Simulation summary

DFT (PBEsol) gives Ta6AlGa (Amm2) (1 + 1 superlattice) (remark: doubtful: two programs disagree under PBEsol) an extinction coefficient at 589 nm of 3.122 and an extinction coefficient at 193 nm of 2.259.
DFT (PBEsol) gives Hf2TaWSi2 (Pmn21) (2 + 2 superlattice) (remark: doubtful: two programs disagree under PBEsol) an extinction coefficient at 589 nm of 2.886.
DFT (PBEsol) predicts that Cr2CN (P-6m2, no. 187) (1/1 superlattice) (remark: doubtful: two programs disagree under PBEsol) has an extinction coefficient at 589 nm of 4.551.